Computed values

compound, symmetry, functional, result
Cu3S2F2, P21/c, r2SCAN meta-GGA, copper 3d density of states at the Fermi energy per eV per copper atom 0.16; sulfur 3p density of states at the Fermi energy per eV per sulfur atom 0.27; fluorine 2p density of states at the Fermi energy per eV per fluorine atom 0.041
WNi6Cu, P4/mmm, r2SCAN meta-GGA, tungsten 5d density of states at the Fermi energy per eV per tungsten atom 0.36; nickel 3d density of states at the Fermi energy per eV per nickel atom 0.62; copper 3d density of states at the Fermi energy per eV per copper atom 0.29
Cu2Ge, Pnma, r2SCAN meta-GGA, copper 3d density of states at the Fermi energy per eV per copper atom 0.10; germanium 4s density of states at the Fermi energy per eV per germanium atom 0.070; germanium 4p density of states at the Fermi energy per eV per germanium atom 0.40
Y6Bi2SbTe3, C2/m, r2SCAN+rVV10, yttrium 4d density of states at the Fermi energy per eV per yttrium atom 0.65; bismuth 6s density of states at the Fermi energy per eV per bismuth atom 0.005; bismuth 6p density of states at the Fermi energy per eV per bismuth atom 0.094; antimony 5s density of states at the Fermi energy per eV per antimony atom 0.004; antimony 5p density of states at the Fermi energy per eV per antimony atom 0.069; tellurium 5s density of states at the Fermi energy per eV per tellurium atom 0.005
Sc5Ta, Amm2, r2SCAN meta-GGA, scandium 3d density of states at the Fermi energy per eV per scandium atom 0.87; tantalum 5d density of states at the Fermi energy per eV per tantalum atom 0.70
Ni5RhZn6, Cmmm, r2SCAN meta-GGA, nickel 3d density of states at the Fermi energy per eV per nickel atom 0.51; rhodium 4d density of states at the Fermi energy per eV per rhodium atom 0.36; zinc 3d density of states at the Fermi energy per eV per zinc atom 0.010
Sc6BTe5, C2/m, r2SCAN meta-GGA, scandium 3d density of states at the Fermi energy per eV per scandium atom 0.42; boron 2p density of states at the Fermi energy per eV per boron atom 0.014; tellurium 5s density of states at the Fermi energy per eV per tellurium atom 0.001; tellurium 5p density of states at the Fermi energy per eV per tellurium atom 0.019
NbMnB4, P6/mmm, r2SCAN meta-GGA, niobium 4d density of states at the Fermi energy per eV per niobium atom 0.59; manganese 3d density of states at the Fermi energy per eV per manganese atom 0.62; boron 2p density of states at the Fermi energy per eV per boron atom 0.094
La2Ag2GeSi, P-6m2, r2SCAN meta-GGA, lanthanum 5d density of states at the Fermi energy per eV per lanthanum atom 0.25; lanthanum 4f density of states at the Fermi energy per eV per lanthanum atom 0.019; silver 4d density of states at the Fermi energy per eV per silver atom 0.029; germanium 4s density of states at the Fermi energy per eV per germanium atom 0.003; germanium 4p density of states at the Fermi energy per eV per germanium atom 0.066; silicon 3p density of states at the Fermi energy per eV per silicon atom 0.063
AgNi(O2)2, P-1, r2SCAN+U, silver 4d density of states at the Fermi energy per eV per silver atom 0.54; nickel 3d density of states at the Fermi energy per eV per nickel atom 0.081; oxygen 2p density of states at the Fermi energy per eV per oxygen atom 0.26
Fe2C2N3H3F5, C2/c, r2SCAN meta-GGA, iron 3d density of states at the Fermi energy per eV per iron atom 1.16; carbon 2p density of states at the Fermi energy per eV per carbon atom 0.007; nitrogen 2p density of states at the Fermi energy per eV per nitrogen atom 0.003; hydrogen 1s density of states at the Fermi energy per eV per hydrogen atom 0.00; fluorine 2p density of states at the Fermi energy per eV per fluorine atom 0.032
BaCdGe, P63/mmc, r2SCAN meta-GGA, barium 5d density of states at the Fermi energy per eV per barium atom 0.16; cadmium 4d density of states at the Fermi energy per eV per cadmium atom 0.002; germanium 4s density of states at the Fermi energy per eV per germanium atom 0.00; germanium 4p density of states at the Fermi energy per eV per germanium atom 0.064
V3CoRh2, Cmmm, r2SCAN meta-GGA, vanadium 3d density of states at the Fermi energy per eV per vanadium atom 1.14; cobalt 3d density of states at the Fermi energy per eV per cobalt atom 0.44; rhodium 4d density of states at the Fermi energy per eV per rhodium atom 0.39
HfZr2InC, P4/mmm, r2SCAN meta-GGA, hafnium 5d density of states at the Fermi energy per eV per hafnium atom 0.65; zirconium 4d density of states at the Fermi energy per eV per zirconium atom 0.75; indium 5s density of states at the Fermi energy per eV per indium atom 0.001; indium 5p density of states at the Fermi energy per eV per indium atom 0.032; carbon 2p density of states at the Fermi energy per eV per carbon atom 0.044
Mg5HfAu6, Immm, r2SCAN meta-GGA, hafnium 5d density of states at the Fermi energy per eV per hafnium atom 1.20; gold 5d density of states at the Fermi energy per eV per gold atom 0.065
PdPt14Sb, Cmmm, r2SCAN meta-GGA, palladium 4d density of states at the Fermi energy per eV per palladium atom 0.89; platinum 5d density of states at the Fermi energy per eV per platinum atom 1.03; antimony 5s density of states at the Fermi energy per eV per antimony atom 0.10; antimony 5p density of states at the Fermi energy per eV per antimony atom 0.19
SrRhGa3, I4mm, r2SCAN meta-GGA, strontium 4d density of states at the Fermi energy per eV per strontium atom 0.45; rhodium 4d density of states at the Fermi energy per eV per rhodium atom 0.66; gallium 4s density of states at the Fermi energy per eV per gallium atom 0.051; gallium 4p density of states at the Fermi energy per eV per gallium atom 0.42
YZrFe2Ge2C, Cm, r2SCAN meta-GGA, yttrium 4d density of states at the Fermi energy per eV per yttrium atom 0.39; zirconium 4d density of states at the Fermi energy per eV per zirconium atom 0.59; iron 3d density of states at the Fermi energy per eV per iron atom 0.44; germanium 4s density of states at the Fermi energy per eV per germanium atom 0.008; germanium 4p density of states at the Fermi energy per eV per germanium atom 0.12; carbon 2p density of states at the Fermi energy per eV per carbon atom 0.11
La4GeSb2Se, P2/m, r2SCAN+rVV10, lanthanum 5d density of states at the Fermi energy per eV per lanthanum atom 0.11; lanthanum 4f density of states at the Fermi energy per eV per lanthanum atom 0.024; germanium 4s density of states at the Fermi energy per eV per germanium atom 0.001; germanium 4p density of states at the Fermi energy per eV per germanium atom 0.22; antimony 5s density of states at the Fermi energy per eV per antimony atom 0.00; antimony 5p density of states at the Fermi energy per eV per antimony atom 0.085
D023 Cu3Zn, I4/mmm, r2SCAN meta-GGA, copper 3d density of states at the Fermi energy per eV per copper atom 0.073; zinc 3d density of states at the Fermi energy per eV per zinc atom 0.007
Ti2Au2In, P4/mbm, r2SCAN meta-GGA, titanium 3d density of states at the Fermi energy per eV per titanium atom 0.69; gold 5d density of states at the Fermi energy per eV per gold atom 0.064; indium 5s density of states at the Fermi energy per eV per indium atom 0.028; indium 5p density of states at the Fermi energy per eV per indium atom 0.11
SrAu2As4, Fddd, r2SCAN+rVV10, strontium 4d density of states at the Fermi energy per eV per strontium atom 0.006; gold 5d density of states at the Fermi energy per eV per gold atom 0.001; arsenic 4s density of states at the Fermi energy per eV per arsenic atom 0.001; arsenic 4p density of states at the Fermi energy per eV per arsenic atom 0.036
NpOsSi, Pnma, r2SCAN meta-GGA, neptunium 6d density of states at the Fermi energy per eV per neptunium atom 0.30; neptunium 5f density of states at the Fermi energy per eV per neptunium atom 0.97; osmium 5d density of states at the Fermi energy per eV per osmium atom 0.37; silicon 3p density of states at the Fermi energy per eV per silicon atom 0.16
RbTl2U3Se8, Cm, r2SCAN+rVV10, thallium 6s density of states at the Fermi energy per eV per thallium atom 0.003; thallium 6p density of states at the Fermi energy per eV per thallium atom 0.005; uranium 6d density of states at the Fermi energy per eV per uranium atom 0.031; uranium 5f density of states at the Fermi energy per eV per uranium atom 0.42; selenium 4p density of states at the Fermi energy per eV per selenium atom 0.015